{"formula": "KO₂PdRb", "sg": "C2/m, monoclinic", "xc": "r2SCAN", "mean distance from Rb to its 17 nearest neighbours [Å]": 3.238, "mean distance from K to its 17 nearest neighbours [Å]": 3.245}